First-principles data

* gaseous WOCl⁺, triplet, cation of: chlorooxotungsten: ωB97X-D3(BJ) harmonic normal-mode frequency no. 1 of 3 counted from the lowest 209 cm⁻¹, harmonic normal-mode frequency no. 2 of 3 counted from the lowest 474 cm⁻¹, harmonic normal-mode frequency no. 3 of 3 counted from the lowest 1148 cm⁻¹
* clean a-InGaZnO4 slab, C atom (bonded to H, 2 C and Ru; one of 8 alike) of intact adsorbed Ru(EtCp)2, surface coverage 0.86 nm⁻²: r²SCAN+rVV10 (remark: one small patch, and a learned potential made the glass; a bond of the surface opens) C–H bond length 1.08 Å, shortest C–C bond length 1.42 Å, largest bond length d(C–C) 1.43 Å, C–Ru bond length 2.21 Å, z coordinate relative to the highest non-hydrogen atom of the slab without adsorbate 1.8 Å
* H* on clean Ir(111), coverage of 0.98 nm⁻²: r²SCAN+rVV10 (remark: this method missed its lab check) ΔE_ads (negative means binding) -2.87 eV, adsorption energy relative to ½ H2 -0.53 eV
* AlN (No. 186), struck Al lattice atom, wurtzite, PKA bonded to 4 N, 192-atom supercell at 0 K, recoil direction [-0.51 0.89 -0.38 -1], 42° from the direction to a bonded neighbor, impact parameter 0.5 Å with the N atom 4.3 Å ahead, single trajectory at a PKA energy of 51.4 eV: RPBE on r²SCAN geometries (remark: not checked against measurements) stored energy of the relaxed damage 11.32 eV